According to PBEsol ΔSCF on r2SCAN+rVV10 geometries, a surface Hf atom (bonded to 4 O, and to 2 Cl of the adsorbate; 0.5 Å below the adsorbate-free surface's top heavy atom) beside intact adsorbed Cl2 on bare monoclinic HfO2(001) (coverage 0.95 per nm²) (remark: its lab check passed, but had no case like this; the surface is metastable, as it has a lower form; partly dissociated, with a bond stretched by over 18%; at best metastable, as a reacted form is lower; a bond of the surface opens; less sure for a transition metal in a compound) has a Hf 4f7/2 core-level shift with respect to the substrate line of 0.18 eV.